Simulation summary

[r2SCAN+rVV10] WPCl [#187], at 1 GPa: volume = 17 Å³/atom
[PBE+D3(BJ)] SeS2 [C2], +1% biaxial strain in the (010) plane: volume = 24 Å³/atom